DFT results

ordered CoIn$_{0.2}$Ga$_{0.8}$ (space group No. 123) was studied in r2SCAN meta-GGA, where its nearest neighbours (Co–Ga) equals 2.45 Å and its nearest neighbours (Co–In) equals 2.71 Å.

K6H3ClF2 (space group C2/m) was studied in r2SCAN meta-GGA, where its nearest neighbours (K–H) equals 2.69 Å, its nearest neighbours (K–F) equals 2.70 Å and its nearest neighbours (K–Cl) equals 2.98 Å.

Within r2SCAN meta-GGA, Sn$_{4}$Ti$_{3}$Zr$_{2}$ (space group No. 14) is found to have a nearest neighbours (Ti–Sn) of 2.69 Å and a nearest neighbours (Zr–Sn) of 2.93 Å.

Au$_{2}$BaP (space group No. 119) was studied in r2SCAN+rVV10, where its nearest neighbours (Au–P) equals 2.43 Å and its nearest neighbours (Ba–P) equals 3.32 Å.